{"compound": "La2YSn", "space_group": "P4/mmm", "method": "DFT-PBEsol", "calculated energy gap [eV]": 0.00}
{"compound": "Ra2Rb2S3", "space_group": "C2/m", "method": "DFT-HSE06", "calculated energy gap [eV]": 2.52}
{"compound": "Si2Ge3C", "space_group": "Imm2", "method": "TPSS", "calculated energy gap [eV]": 0.00}
{"compound": "InTiAg2O4", "space_group": "C2/m", "system": "at the lattice parameters of Ag2CrInO4", "method": "HISS", "remark": "doubtful", "calculated energy gap [eV]": 1.75}